1. monoclinic Ga<sub>3</sub>Al<sub>2</sub>N<sub>2</sub>Sb<sub>3</sub> in Cm, monoclinic: PBEsol D(E) averaged from about 0.2 eV below to about 0.2 eV above E<sub>F</sub> 0.148 states/eV per atom, Hill-averaged shear modulus G<sub>H</sub> 24.65 GPa, VRH Young's modulus 66.17 GPa, ν (Hill average) 0.342, longitudinal sound velocity v<sub>l</sub> (polycrystalline) 4.350 km/s, speed of sound (shear waves, polycrystal) 2.132 km/s
2. MnCo<sub>2</sub>Al, film, in (110) orientation,, about 10 Å thick: HSE06 (remark: doubtful: the cells may be in different spin or electronic states, so their differences needn't come from the stated change) D(E) averaged from about 0.2 eV below to about 0.2 eV above E<sub>F</sub> 0.240 states/eV per atom, degree of spin polarisation around E<sub>F</sub> 18.09 %, largest atomic spin magnetic moment 3.866 μ_B
3. tetragonal SrZnIn<sub>2</sub>Sn in I4mm, tetragonal, (100) face, 9.5 Å film: BEEF-vdW D(E) averaged from about 0.2 eV below to about 0.2 eV above E<sub>F</sub> 0.493 states/eV per atom
4. monoclinic SrCa<sub>4</sub>Au<sub>2</sub> in P2<sub>1</sub>/m, monoclinic, (001) face, 8.1 Å film: AM05 D(E) averaged from about 0.2 eV below to about 0.2 eV above E<sub>F</sub> 0.546 states/eV per atom
5. rhombohedral V<sub>3</sub>W<sub>3</sub>Ge<sub>2</sub> in R32, rhombohedral, (10-10) face, 3.9 Å film: vdW-DF3-opt2 D(E) averaged from about 0.2 eV below to about 0.2 eV above E<sub>F</sub> 1.028 states/eV per atom
6. hexagonal Ti<sub>4</sub>CrAlC<sub>2</sub> in P-6m2, hexagonal: PBEsol D(E) averaged from about 0.2 eV below to about 0.2 eV above E<sub>F</sub> 0.504 states/eV per atom, degree of spin polarisation around E<sub>F</sub> 33.75 %, Hill-averaged shear modulus G<sub>H</sub> 93.84 GPa, VRH Young's modulus 231.7 GPa, elastic constant C<sub>11</sub> 311.0 GPa, elastic constant C<sub>12</sub> 81.48 GPa
7. hexagonal Ti<sub>4</sub>GeC<sub>2</sub>Bi in P-6m2, hexagonal, (11-20) face, 7.9 Å film: r²SCAN+SOC (remark: doubtful) D(E) averaged from about 0.2 eV below to about 0.2 eV above E<sub>F</sub> 0.559 states/eV per atom
8. trigonal Hf<sub>2</sub>Ni<sub>4</sub>ZnAl in P-3m1, trigonal: r²SCAN+rVV10 D(E) averaged from about 0.2 eV below to about 0.2 eV above E<sub>F</sub> 0.623 states/eV per atom
9. monoclinic Rh<sub>2</sub>Pt<sub>5</sub> in C2/m, monoclinic: vdW-DF3-opt2 D(E) averaged from about 0.2 eV below to about 0.2 eV above E<sub>F</sub> 1.869 states/eV per atom
10. CsCl-type ScZn: HSE06 D(E) averaged from about 0.2 eV below to about 0.2 eV above E<sub>F</sub> 0.581 states/eV per atom, mean Fermi velocity ⟨v<sub>F</sub>⟩ 5.555 10⁵ m/s
11. rhombohedral In<sub>5</sub>N<sub>2</sub>PAs<sub>2</sub> in R3m, rhombohedral: HSE06 D(E) averaged from about 0.2 eV below to about 0.2 eV above E<sub>F</sub> 0.067 states/eV per atom
12. cubic MnRuIrGe in F-43m, cubic, (110) face, 6.3 Å film: PBEsol D(E) averaged from about 0.2 eV below to about 0.2 eV above E<sub>F</sub> 0.768 states/eV per atom, degree of spin polarisation around E<sub>F</sub> 19.97 %, largest atomic spin magnetic moment 3.487 μ_B
13. MgNi<sub>2</sub>Ga, film, in (110) orientation,, about 8 Å thick, with Al for the outermost Ga: LDA (remark: doubtful) D(E) averaged from about 0.2 eV below to about 0.2 eV above E<sub>F</sub> 0.461 states/eV per atom
14. tetragonal Zr<sub>4</sub>GeSi in P4/mcc, tetragonal, (101) face, 8.3 Å film: HSE06 D(E) averaged from about 0.2 eV below to about 0.2 eV above E<sub>F</sub> 0.497 states/eV per atom
15. trigonal Rh<sub>7</sub>Co<sub>2</sub> in P-31m, trigonal: r²SCAN+rVV10 (remark: not the ground state) D(E) averaged from about 0.2 eV below to about 0.2 eV above E<sub>F</sub> 1.215 states/eV per atom, degree of spin polarisation around E<sub>F</sub> -4.63 %, largest atomic spin magnetic moment 2.236 μ_B
16. Zr in Fm-3m: PBEsol D(E) averaged from about 0.2 eV below to about 0.2 eV above E<sub>F</sub> 1.426 states/eV per atom, mean Fermi velocity ⟨v<sub>F</sub>⟩ 5.069 10⁵ m/s